Simulation summary

PBEsol predicts that SnPbSi<sub>4</sub>C<sub>3</sub>Ge<sub>3</sub> in Cm has a density of electronic states g(E) within roughly 0.4 eV on either side of the Fermi level of 0.294 states/eV per atom.

PBE gives a neutral Bi-on-In antisite (14-fold site) in In2Bi in P-6m2 (27-atom cell) a density of electronic states g(E) within roughly 0.4 eV on either side of the Fermi level of 0.456 states/eV per atom.